DFT results

HSE06 hybrid DFT run on Rb2CuAuCl6 (100) (I4/mmm), slab thickness = 7.0 Å finished: ionisation energy = 6.76 eV
TASK run on In3Al2Sb5 (R3m), (11-20) surface, 4.5 Å film finished: ionisation energy = 5.15 eV
SCAN run on Na4GaI5 (100) (C2/m), slab thickness = 13.1 Å finished: ionisation energy = 5.32 eV
r2SCAN+D3(BJ) run on Hf2SSe3 (Pmn21), atomically thin sheet, thickness 1 layer finished: ionisation energy = 5.98 eV
DFT-LDA run on BaCaPb (100) (P4/nmm), slab thickness = 10.5 Å finished: ionisation energy = 2.81 eV
HSE06 hybrid DFT run on LuScO3 (lutetium scandate) (P63/mmc), (11-20) surface plane, slab thickness = 7.0 Å finished: ionisation energy = 5.77 eV
r2SCAN+D3(BJ) run on Sn2TeSe6 (C2/m), atomically thin sheet, 2 ML finished: ionisation energy = 5.69 eV
HSE06 hybrid DFT run on CsBr3 (cesium tribromide) (R-3m), (11-20) surface plane, slab thickness = 6.4 Å finished: ionisation energy = 7.42 eV
SOGGA run on KMg2Cd2As3 (11-20) (R-3m), slab thickness = 8.8 Å finished: ionisation energy = 4.39 eV
rVV10 run on WMoS2Te2 (P2/m), atomically thin sheet, thickness 1 layer (remark: doubtful) finished: ionisation energy = 4.48 eV
SCAN run on KCO2H (100) (Cmcm), slab thickness = 5.8 Å finished: ionisation energy = 7.26 eV
GAM run on BeHg2Te3 (100) (Cmc21), slab thickness = 19.6 Å finished: ionisation energy = 4.79 eV
r2SCAN meta-GGA run on K2CdGeSe4 (I-4), (100) surface, 7.5 Å film finished: ionisation energy = 5.59 eV
HSE06 hybrid DFT run on hexagonal lanthanum oxide (10-11) (P-3m1), slab thickness = 11.8 Å finished: ionisation energy = 2.81 eV
r2SCAN meta-GGA run on Cd2HgSe2Te (Imm2), (010) surface, 11.1 Å film finished: ionisation energy = 5.53 eV
DFT-LDA run on SC16 gallium arsenide (001), slab thickness = 3.5 Å finished: ionisation energy = 5.69 eV; vs observed: GaAs (F-43m): ionisation energy 5.4 eV ((001) face, c(2x8) reconstruction, corrected value, ultraviolet photoemission)
DFT-LDA run on AlSe (aluminum monoselenide) (P63mc), atomically thin sheet, 2 ML finished: ionisation energy = 5.76 eV
r2SCAN meta-GGA run on ZrTiO4 (zirconium titanate), thin (110)-oriented layer, ~7 Å slab cut parallel to {100} of the tetragonal parent structure, with S occupying the outermost O sites finished: ionisation energy = 7.17 eV
r2SCAN+D3(BJ)-ATM run on BiNbO4 (bismuth niobate) (C2/c), (010) surface plane, slab thickness = 16.8 Å finished: ionisation energy = 7.59 eV
r2SCAN meta-GGA run on WMoSeTe3, Vac(Te)⁰ center (site 1 of 3) in a sheet, calculated in a cell of 36 atoms (remark: doubtful) finished: ionisation energy = 5.20 eV
SOGGA run on HfNAt, P(N) center in a sheet, 1 in every 8 substituted (remark: doubtful) finished: ionisation energy = 4.93 eV
HSE06+D3 run on InGa5Se2S4 (Cm), sheet, 1 layer (remark: doubtful) finished: ionisation energy = 6.67 eV
HISS run on Sb6S2Se2Te5 (C2/m), sheet, 1 layer (remark: doubtful: this k-mesh is coarse for a metal) finished: ionisation energy = 5.50 eV
DFT-LDA run on CoSeBr (C2/m), atomically thin sheet, 2 ML finished: ionisation energy = 5.19 eV